Crystal & Symmetry & Functional & DOS at the Fermi level (SOC included) [per eV per atom] \\
\hline
Ga2Al2Sn & P4/mbm & r2SCAN meta-GGA & 0.35 \\
WIr5Ga4 & P4/mmm & r2SCAN meta-GGA & 0.34 \\